Ag2BeSnS4 [I-4], Sn-on-Ag antisite defect, Wyckoff position 2c at (0, 0.5, 0.25) by r²SCAN with HSE06 band edges => unpaired electrons (charge +3) 0.00, unpaired electrons (charge +2) 1, unpaired electrons (charge +1) 0.00, unpaired electrons (charge -1) 0.00
Mn3B4 [Immm], (001) face, terminated by Mn over B by r2SCAN => outer atoms move out from slab middle (Mn) 0.03 Å
hafnon (hafnium(IV) silicate), P-on-Si substitution complexed with a La-on-Hf substitution by r2SCAN => lowest energy found relative to the nearest pair (charge 0, 4.65 Å apart) 0.29 eV
zinc-blende CdTe [F-43m], Br on Te's site next to a vacancy of Cd by r2SCAN => lowest energy found relative to the nearest pair (charge -1, 5.44 Å apart) 0.40 eV